rhombohedral InAlO₃ in R3c, treated as non-magnetic
functional: r²SCAN+U
formation energy per atom: -2.61 eV/atom

hexagonal CuHf₂O₅ in P6̄m2
functional: r2SCAN
formation energy per atom: -2.73 eV/atom

orthorhombic LaHf₃As₄ in Pbam
functional: r²SCAN+rVV10
formation energy per atom: -1.29 eV/atom

SnWO5 in P21/c
functional: r²SCAN+rVV10
formation energy per atom: -2.12 eV/atom

orthorhombic FeCo₂Ga₂Ge in Cmmm
functional: revTPSS
formation energy per atom: -0.23 eV/atom

trigonal Ni₄AlPSe₄ in P3̄m1
functional: r²SCAN+rVV10
formation energy per atom: -0.54 eV/atom

Ni9Cu3Ge10Si2 in Pm
functional: PBEsol
formation energy per atom: -0.27 eV/atom

monoclinic BaLaMgF₇ in P2₁/c, treated as non-magnetic
functional: r²SCAN+U
formation energy per atom: -4.19 eV/atom

monoclinic NbPTe₃Se in P2
functional: r²SCAN+rVV10
formation energy per atom: -0.37 eV/atom

monoclinic ZnScNb₂N₅ in P2/m
functional: r2SCAN
formation energy per atom: -1.15 eV/atom

cubic Zr₂CrAg in Fm3̄m
functional: r2SCAN
formation energy per atom: 0.13 eV/atom

tetragonal lithium metaborate in P4₁2₁2
functional: r2SCAN
formation energy per atom: -2.54 eV/atom
observed: LiBO2 (P21/c): formation enthalpy = -1032.2 kJ/mol (298.15 K)